Compound; Space group; Case; Theory; Remark; EB(Ga 2p) − EB(Ga 2p, perfect crystal) [eV]
monoclinic indium gallium zinc oxide; No. 10; H_i–V_Zn, Ga and Zn ordered in rows, charge -1, atom: Ga with 5 O at 1.87 to 2.02 Å, 3.1 Å from the defect; PBEsol ΔSCF on r²SCAN geometries; such values missed their lab check, which had only other elements; -0.59